First-principles data

amorphous InGaZnO4 of low density (5.24 g/cm³), O atom (bonded to 2 In and 1 Ga; 3.87 Å from the defect) at an O vacancy (charge +2; the missing O was bonded to 2 In and 2 Zn; nearest metals In at 2.4 Å, Zn at 2.4 Å, Zn at 2.5 Å, In at 2.7 Å and Ga at 3.4 Å) by LAK on r2SCAN geometries (remark: such values missed their lab check; a learned potential made the glass) -> electric quadrupole coupling constant C_Q of the O-17 nucleus 2.79 MHz